Calculated properties

When a lone Ge ad-atom on Cu(110) is calculated with transition-state theory on PBEsol with r²SCAN+rVV10's prefactor (remark: the same calculation in r2SCAN+rVV10 missed its lab check on barriers), the single-path hopping rate in the most favourable direction at 25 °C is 1.7e+07 s⁻¹, the single-path hopping rate in the most favourable direction at 100 °C is 1.8e+08 s⁻¹, the single-path hopping rate in the most favourable direction at 250 °C is 2.8e+09 s⁻¹ and the single-path hopping rate in the most favourable direction at 400 °C is 1.3e+10 s⁻¹.
When the homogeneous gas reaction in which Mo(CH2CHCH2)4 and SiH2Cl2 swap ligands to yield Mo(CH2CHCH2)3Cl and SiH2ClCH2CHCH2 is calculated with ωB97X-D3(BJ), the 298 K reaction entropy at 1 bar is 67.0 J/(mol K) and the reaction zero-point energy change ΔE_ZPE is -10.0 kJ mol⁻¹.
When the pre-reaction complex of the gas-phase protolysis SiH2I2 + HN(CH3)2 → SiHI2N(CH3)2 + H2 (singlet) is calculated with ωB97M-V//ωB97X-D3(BJ) (remark: not checked against measurements), the ΔH_298 with respect to the isolated reactants is -35.8 kJ mol⁻¹.
We ran RPBE//rev-vdW-DF2 on Co(acac)2 adsorbed on Co/Si-terminated CoSi(100) precovered with 6.4 Cl per nm² (1.56 nm² cell, acac: acetylacetonate) (remark: the same calculation in rev-vdW-DF2 missed its lab check on clean surfaces; it binds differently on the clean surface) and found that its change in E_ads with respect to the pristine surface (positive = less strongly bound) is 0.37 eV.
When the polar Pca2₁ phase of HfO2 with 3.12 cat.% Sr and compensating vacancies on 1.56% of O sites ((001) film at +2% biaxial strain, one quasi-random Hf31SrO63 cell, uniform polarization reversal with oxygen crossing the cation planes, through Pbcm) is calculated with r²SCAN+rVV10 (remark: this method missed its lab check; real films switch at far lower fields), the ideal coercive field from the steepest point of the switching energy profile, forward is 17.2 MV/cm and the backward intrinsic coercive field (maximum-slope estimate from the switching path) is 17.2 MV/cm.
We ran r2SCAN on interfacial diffusion of Sc along the Ti-terminated Rh(111)–TiN(111) coincidence boundary (matched at 16:13 surface cells, rotated by 13.9°, TiN strained by -0.4% and -0.4%) (remark: this method missed its lab check; an idealized interface; metastable, as the host can rebuild around the defect) and found that its vacancy-mediated migration barrier of substitutional Sc on Rh sites along [-101], as an Sc–vacancy pair is 1.84 eV and its vacancy-mediated migration barrier of substitutional Sc on Rh sites along [1-21], as an Sc–vacancy pair is 1.84 eV.
We ran B3LYP-D4/C-PCM on the fourth transition state in the aqueous cleavage of the Si-N bond of SiF3-N(SiH3)2 (a cluster model of silicon nitride) by HF (4 further explicit waters, etchant at 1 mol/L, associative path; at this point: Si-N breaks) and found that its interatomic distance r(Si-N) for the bond to the departing group is 3.152 Å and its imaginary-mode frequency νi (magnitude) is 57 cm^-1.
When a single layer of SnS-type SnSiSSe with Si and Se in the upper sublayer and Sn and S in the lower sublayer (in a form with no polar shift, on the polar form's lattice) is calculated with r²SCAN+rVV10 (remark: not checked against measurements; the gap closes away from the polar form, so it's sensitive to the k-mesh), the total energy minus that of the polar form is 618.72 meV per 4-atom cell.
We ran harmonic transition-state theory on rev-vdW-DF2 on the reaction O3* → O2* + O* on Ru(10-15) precovered with 1.2 DMPD per nm² (1.69 nm² cell, dmpd: 2,4-dimethylpentadienyl) (remark: this method missed its lab check on clean surfaces' barriers; an adsorbed state may be short-lived; it may split as it lands; no saddle was found on the path) and found that its log10 k_fwd (s⁻¹) at 200 °C is 13.0, its log10 k_fwd (s⁻¹) at 300 °C is 13.1, its log10 k_fwd (s⁻¹) at 400 °C is 13.1 and its log₁₀(k_−1/s⁻¹), reverse step, per site with θ = 1 for each reacting adsorbate, T = 300 °C is -15.3.
We ran transition-state theory on r²SCAN+rVV10 on the reaction Si-C + HBr → Si-Br + H-C of one molecule with one Si-C bond in organosilicate glass (SiCOH) with CH2 as a quarter of its bridges (modelled as Si32C16O48H32) (at one 1.87 Å bond picked for a low product, with the attacked Si bonded to 2 O and 2 C, and the leaving C to 2 H and 2 Si at angles of 103°, 114° and 116° to the bond) (remark: not checked against measurements; the glass is a bond-switching model; other bonds change too; may be several orders of magnitude too high; no tunnelling or back reaction) and found that its log10 of the rate constant in s⁻¹ from the pre-reaction complex at 25 °C is -44.6 and its base-10 logarithm of the per-bond reaction rate in s⁻¹ under equilibrium with the gas phase (p = 1 bar, T = 25 °C) is -45.6.
When the etch reaction CaF2(s) + CH3OH(g) → CaF(OCH3)(g) + HF(g) of bulk CaF2 (Fm-3m) is calculated with HSE06-D3(BJ)//r²SCAN+rVV10 (remark: only r2SCAN+rVV10 has a lab check's verdict), the total reaction energy per atom removed is 5.20 eV.
When the reaction Ni(CH2CHCH2)(Cp)* → Ni(cyclo[CCHCHCHCH])(CH2CHCH2)* + H* on Si-terminated NiSi2(111) precovered with 5.2 CH2CHCH2 per nm² (1.15 nm² cell) is calculated with harmonic transition-state theory on rev-vdW-DF2 (remark: this method missed its lab check on clean surfaces' barriers; the layer has a lower arrangement that the search missed; the saddle has no imaginary mode on a rigid slab; the surface itself rearranges; counts from the reactant's rearranged layer; the search may have missed a lower arrangement of the layer; a lower path may have been missed; may be too fast, as any rise to the separated fragments isn't counted), the log10 of the probability of reaction per impinging gas molecule at 300 °C, provided the layer does not block it is -22.5.
We ran RPBE on F at the Cu/TaN coincidence phase boundary, (111) plane of Cu against the N-terminated (0001) plane of WC-type TaN (one solute atom per 0.66 nm², matched at 4:3 surface cells, rotated by 30°, TaN strained by -0.6% and -0.6%) (remark: not checked against measurements; an idealized interface, with no sites tried inside the TaN) and found that its energy change on moving the solute from a substitutional site in bulk Cu to the most stable segregation site is -0.69 eV.
When yttrium at the hafnium position next to boron at the silicon position (Y_Hf–B_Si) in zircon-type HfSiO4 (charge -1, spin 1/2, about Cs symmetry, nucleus: O with 1 B at 1.49 Å and 2 Hf at 2.21 to 2.45 Å, 2.04 Å from the atom with the most spin) is calculated with PBEsol on HSE06 geometries (remark: the sign means little, as η is near 1), the ¹⁷O NQCC is 8.22 MHz.
When a free-standing 2.11 nm diameter [100] nanowire of CoAl (Pm-3m) (88 atoms per repeat, as Al44Co44) is calculated with RPBE on rescaled PBEsol geometries (remark: this method missed its lab check on elements' work functions), the workfunction ϕ is 4.28 eV.
When one H2 molecule on free-standing graphene with a divacancy whose 4 rim atoms each carry one H (in its physisorption well) is calculated with r²SCAN+rVV10, the center-of-mass height h_COM measured from the sheet midplane is 2.51 Å, the lateral center-of-mass offset from the defect center is 1.63 Å, the acute inclination of the molecular axis to the sheet normal is 90 degrees, the q_Bader(molecule) is 0.00 e, the minimum distance between any H atom of the molecule and any H atom of the sheet is 2.67 Å and the minimum molecule–sheet distance d(H_mol–C_sheet) is 3.18 Å.
When GeClF3 + HF → GeF4 + HCl (gas-phase protonolysis) is calculated with PBE0-D3(BJ)//ωB97X-D3(BJ), the ΔHr(T = 298 K) is 12.1 kJ mol⁻¹.
We ran r²SCAN+rVV10 with PBEsol's Born charges and ε∞ on perovskite KTaO3 ((111) film at +2% biaxial strain, space group Cm, pseudocubic axes a ≤ b ≤ c, single domain at 0 K and fixed strain) (remark: this method missed its lab check; functionals disagree on how polar it is; seems to include a switch that may be irreversible; the cell is polar, so this may be a frozen ferroelectric's response; the soft mode is very sensitive to the pseudopotentials) and found that its through-thickness large-signal dielectric constant κ for a ±1 MV/cm field swing is 249, its out-of-plane polarization change ΔP⊥ under a field of 1 MV/cm applied in the stiffer sense is 19.37 μC cm⁻² and its volumetric energy storage density (ESD) at 1 MV/cm across the film thickness in the stiffer bias polarity is 7.70 J/cm³.
We ran optB86b-vdW on r²SCAN geometries on Sc_i migration in WN (Pm-3m) (remark: not checked against measurements; a structure wasn't relaxed in its final electronic state; a lower path may be missing) and found that its Em (3D) is 7.22 eV and its formation energy of the highest transition state for Sc migration, referenced to bulk Sc is 4.45 eV.
We ran r²SCAN ΔSCF on HSE06+D3(BJ) geometries on an O atom (bonded to 2 Hf at 1.92 to 2.00 Å with an angle of 102°; 3.3 Å from the defect's centre; 1.4 Å into the amorphous HfO2 from the interface) at an O vacancy with added H (charge +1; 1.9 Å into the amorphous HfO2 from the interface) in a stack of 1L WSe2 covered by amorphous HfO2 (remark: atoms' shifts narrowly missed their lab check; one small model of the interface) and found that its O 1s core-level shift with respect to the mean binding energy in the interior of a-HfO2 without the defect is -0.59 eV.
When an ordered monolayer of the amine C6H7N (R-NH2 → RNH2*, R = phenyl) on clean palladium (111) surface (5.09 molecules per nm², 2 per cell) is calculated with r²SCAN+rVV10 on rev-vdW-DF2 geometries (remark: not checked against measurements; r2SCAN+rVV10's magnetism here may be an artefact; not every molecule is bonded to the surface; without spin, though the layer may be magnetic), the energy of reaction per attached molecule starting from the unfunctionalised substrate and the gas (negative if downhill) is -1.14 eV.
When an O atom (bonded to 2 In and 1 Ga; 3.97 Å from the defect) at interstitial H (charge -1; as a hydroxyl; nearest metals In at 2.6 Å, Zn at 2.6 Å, In at 2.7 Å, Ga at 2.8 Å and Ga at 3.0 Å) in amorphous indium gallium zinc oxide with an atomic ratio of In:Ga:Zn = 3:2:1 is calculated with r2SCAN (remark: not checked against measurements; a learned potential made the glass; it may ionize in a larger cell; metals trap two of the electrons, and in HSE06 such forms are almost never as stable as charge +1; without the cell's charged background, about 0.2 eV higher per unit of positive charge; with the core hole its sign may differ), the O 1s BE shift (initial state only) vs. mean O BE of the defect-free film is -0.06 eV and the initial-state ΔBE(O 1s) vs. the same atom without the defect is 0.29 eV.
When an O vacancy near the SiO2/Si0.75Ge0.25(001) interface, with Si0.75Ge0.25 strained to Si (5.7 Å into the amorphous SiO2 from interface 1, total charge 0, reaction: Si-Si + HF → Si-F + H-Si) is calculated with r²SCAN + harmonic transition-state theory (remark: one path at one site in one model; the reactants have a lower arrangement; only H's modes are counted; no tunnelling; not checked against measurements), the deuterium kinetic isotope effect (kH/kD) on the forward rate constant at 125 °C is 4.0 and the deuterium kinetic isotope effect (kH/kD) on the forward rate constant at 400 °C is 2.4.
When the band of the antisymmetric C-H stretch of CH3 bonded to C (2 modes per cell) at the reacting site after the step EtSH → SEt* + H* (EtSH dissociates at a bond to H) on pristine W(110) (1.1 nm² cell) is calculated with r²SCAN+rVV10 (remark: the product may have lower forms), the mean bond distance of the stretching bonds is 1.093 Å and the axial component of the bond's Cartesian interatomic force constant is 29.9 eV/Å².